First-principles data

DFT-r2SCAN predicts that an O atom (bonded to 4 In; 3.65 Å from the defect) at interstitial H (charge +1; as a hydroxyl; nearest metals Zn at 2.5 Å, In at 2.7 Å, In at 2.8 Å, In at 3.2 Å and In at 3.2 Å) in a-In–Ga–Zn–O with cation ratio In:Ga:Zn = 2:1:1 (remark: not checked against measurements; a learned potential made the glass; without the cell's charged background, about 0.2 eV higher per unit of positive charge; with the core hole its sign may differ) has an O 1s BE shift (initial state only) vs. mean O BE of the defect-free film of 0.35 eV and an initial-state O 1s core-level binding energy shift relative to the same atom in the defect-free structure of 0.31 eV.

r2SCAN+rVV10 predicts that Pca2₁ ZrO2 ((111) film at -1% biaxial strain, uniform polarization reversal through the tetragonal structure) (remark: this method missed its lab check; real films switch at far lower fields) has an intrinsic coercive field from the maximum slope of the switching path, forward of 10.6 MV/cm and a backward intrinsic coercive field (maximum-slope estimate from the switching path) of 10.5 MV/cm.

HSE06 on r2SCAN+rVV10 geometries predicts that a free-standing (110) film of 4 cation layers cut from rutile (P42/mnm) TiO2 (2×1 cell, with 1 H2O taken up on each face per 38 Å² cell) (remark: not checked against measurements; these methods wrongly put other TiO2 phases below rutile) has a formation energy from bulk rutile (P42/mnm) and free H2O molecules at 0 K of 57.2 meV per cation.

r2SCAN+rVV10 predicts that Ru_2/AlN(10-10) (clean surface) (lowest form found, unreacted with the surface) (remark: this method missed its lab check) has an average adatom–adatom binding energy per atom of the cluster, isolated-adatom reference (positive = attractive) of 0.99 eV, an energy to remove one atom from the cluster as an isolated adatom of 1.98 eV, a formation energy per atom relative to the bulk metal of 2.65 eV and a cluster binding energy per atom with respect to atoms in vacuum (> 0 if bound) of 4.02 eV.

r2SCAN+rVV10 gives the reaction C4H11OSi* + H2O → SiMe3(OMe) + OH* at a full inhibitor layer of methoxytrimethylsilane (bound by SiMe3(OMe) → SiC4H11O* + ½ H2; 2.5 per nm²) on bare Ru(0001) (1.57 nm² cell) (remark: this method missed its lab check on layers' densities and losses; includes a rearrangement of the surface; some of the layer's molecules broke further as it was packed) an activation barrier from the adsorbed state of 0.93 eV.

DFT-PBEsol predicts that WSi2 (I4/mmm) (C11b structure, in biaxial tension in (001), equal strains in the plane, free along its normal) (remark: past the first instability in r2SCAN) has an in-plane Cauchy stress (σ1 + σ2)/2 under 14% biaxial strain of 38.5 GPa, an in-plane Cauchy stress (σ1 + σ2)/2 under 16% biaxial strain of 39.0 GPa and an in-plane Cauchy stress (σ1 + σ2)/2 under 18% biaxial strain of 38.2 GPa.

DFT-HSE06 gives an O vacancy with added H near the interface of amorphous Al2O3 on bixbyite In2O3(001) (5.2 Å into the amorphous Al2O3 from interface 1) (remark: one site in one model; the passivant doesn't stay bonded at the defect) a spin-only total magnetic moment of the supercell, charge state +2 of 1 μB, an IAO partial charge on H (charge state +2) of 0.06 e and a largest Hirshfeld atomic magnetic moment, on H, in charge state +2 of 0.45 μB.

a mean-field microkinetic model on optB88-vdW//rev-vdW-DF2 (worse than guessing on published processes) gives thermal ALD of RhSi on Si-terminated MnP-type RhSi(011) (b < a < c) using Rh(CH2CHCH2)(CO)2 followed by Si3H8 (doses: 10 Pa for 2 s then 100 Pa for 10 s, with 5 s purges) (remark: this model missed its lab check; growth from the precursor alone may be false; the model has no sink for the precursor's carbon, so any that stays limits growth; no sign that the precursor is stable; a dose's limit may be the assumed depth at some temperatures) an upper temperature limit of the ALD window (scanned from 50 to 400 °C) of 350 °C.

PBE0-D3(BJ) on r2SCAN+rVV10 geometries gives the reaction P-O + NH3 → P-NH2 + H-O of one molecule with one P-O bond in B- and P-doped silica glass with B:P:Si = 3:2:14 (simulated as Si28B6P4O75) (at one 1.57 Å bond picked as typical, with the attacked P bonded to 4 O, and the leaving O to 1 P and 1 Si at an angle of 138° to the bond) (remark: the glass is a bond-switching model) a computed E_LUMO − E_HOMO at Γ for the starting cell without the molecule of 7.73 eV, a computed reactant-state energy gap of the cell at the Gamma point (molecule alongside) of 7.67 eV and a computed cell bandgap at the Γ point after the reaction of 7.33 eV.

RPBE + defect scattering theory predicts that N at an interstitial site (N_i) in W5Si3 (I4/mcm) (remark: not checked against measurements; spin-orbit coupling would change it) has an orientationally averaged specific residual resistivity (dilute limit) of 40.8 μΩ cm per at.%.

rev-vdW-DF2 predicts that decomposition of surface-bound Rh(CF3C(O)CC(CF3)O) to adsorbed Rh and adsorbed CF3C(O)CC(CF3)O on rhodium (211) (remark: this method puts whole depositions too far uphill) has a reaction energy relative to isolated adsorbed species, without coadsorbate interactions of 0.29 eV.

ωB97M-V//ωB97X-D3(BJ) predicts that the gas-phase dissociative electron attachment e⁻ + MoCl(OMe) → MoCl + OCH3⁻ (remark: not checked against measurements) has a thermochemical threshold Eth(0 K) of 2.04 eV.